Simulation summary

DFT (r2SCAN) run on Mg5ZnO6 [P-6m2], neutral O-site vacancy (site 2 of 4), 36-atom cell finished: average outward displacement of the defect's nearest neighbors = 0.022 angstrom, maximum change in position of a host atom = 0.073 angstrom
DFT (PBEsol) run on Si2CGe [P3m1], neutral Si-site vacancy (site 5 of 6), 36-atom cell finished: average outward displacement of the defect's nearest neighbors = 0.412 angstrom, maximum change in position of a host atom = 0.501 angstrom
DFT (r2SCAN) run on NaSb [P2_1/c], neutral Sb-site vacancy (site 2 of 2), 32-atom cell finished: average outward displacement of the defect's nearest neighbors = -0.059 angstrom, maximum change in position of a host atom = 0.348 angstrom
DFT (PBE) run on wurtzite CdS [P6_3mc], neutral S-site vacancy, 36-atom cell finished: average outward displacement of the defect's nearest neighbors = -0.260 angstrom, maximum change in position of a host atom = 0.620 angstrom
DFT (PBEsol) run on CsRbPb2Sn2O7 [P3], neutral Sn vacancy (site 1 of 2), 26-atom cell finished: average outward displacement of the defect's nearest neighbors = 0.308 angstrom, maximum change in position of a host atom = 0.434 angstrom
DFT (PBE) run on GeSiC2 [R3m], neutral Si-on-C antisite (site 2 of 2), 28-atom cell finished: average outward displacement of the defect's nearest neighbors = 0.280 angstrom, maximum change in position of a host atom = 0.280 angstrom
DFT (r2SCAN) run on NaCl-type AlAs, neutral Al-site vacancy, 54-atom cell finished: average outward displacement of the defect's nearest neighbors = 0.083 angstrom, maximum change in position of a host atom = 0.083 angstrom
DFT (PBEsol) run on TaIrCo2 [P4/mmm], neutral antisite Co on the Ta sublattice, 32-atom cell finished: average outward displacement of the defect's nearest neighbors = -0.049 angstrom, maximum change in position of a host atom = 0.062 angstrom
DFT (PBE) run on ScAl3O6 [Cm], neutral O-site vacancy (next to 3 Al), 30-atom cell finished: average outward displacement of the defect's nearest neighbors = -0.099 angstrom, maximum change in position of a host atom = 0.178 angstrom
DFT (PBEsol) run on Cr2VO4 [Fd-3m], neutral vanadium-site vacancy, 28-atom cell finished: average outward displacement of the defect's nearest neighbors = 0.131 angstrom, maximum change in position of a host atom = 0.133 angstrom
DFT (PBEsol) run on ordered W0.8Mo0.2N [P-6m2], neutral N-site vacancy (site 3 of 3), 40-atom cell finished: average outward displacement of the defect's nearest neighbors = -0.045 angstrom, maximum change in position of a host atom = 0.088 angstrom
DFT (r2SCAN) run on In3Te4 [Fd-3m], neutral antisite Te on the In sublattice (6-fold site), 28-atom cell finished: average outward displacement of the defect's nearest neighbors = 0.069 angstrom, maximum change in position of a host atom = 0.090 angstrom
DFT (r2SCAN) run on FeSi-type MnSi, neutral Mn-site vacancy, 32-atom cell finished: average outward displacement of the defect's nearest neighbors = -0.049 angstrom, maximum change in position of a host atom = 0.196 angstrom
r2SCAN+rVV10 run on GeSb2Te4 [R3m], neutral antisite Sb on the Ge sublattice, 28-atom cell finished: average outward displacement of the defect's nearest neighbors = 0.089 angstrom, maximum change in position of a host atom = 0.153 angstrom
PBE+D3(BJ) run on BiSbTe3 [P-1], neutral Te-site vacancy (next to 3 Bi and 3 Sb), 30-atom cell finished: average outward displacement of the defect's nearest neighbors = -0.125 angstrom, maximum change in position of a host atom = 0.511 angstrom
r2SCAN+D3(BJ) run on NbWMo2S8 [P1], neutral S-site vacancy (site 1 of 8), 24-atom cell finished: average outward displacement of the defect's nearest neighbors = -0.025 angstrom, maximum change in position of a host atom = 0.037 angstrom